Calculated properties

Q: What does PBEsol give for MnAuZn2(100) surface (No. 119) (t_film = 6.0 Å)?
A: The computed band gap Eg is 0.0 eV.

Task: estimate the HSE06 result for Mg2Cd3S3Se2 (No. 160).
Answer: computed band gap Eg 1.9 eV